DFT results

At the r2SCAN ΔSCF on r2SCAN+rVV10 geometries level, a surface Zn atom (bonded to 3 O, and to Cl of the adsorbate; 1.3 Å below the adsorbate-free surface's top heavy atom) beside reacted SiH2Cl2 (split into ClH2Si (on O) and Cl (on Zn)) on hydroxylated wurtzite ZnO(0001), with 5.6 bridging OH per nm² (coverage 0.92 per nm²) (remark: its lab check passed, but had no case like this; the slab has an unscreened polarization field; other products may be lower) shows a final-state (screening) part of the Zn 2p3/2 shift (relative to the substrate's own line) of 0.09 eV.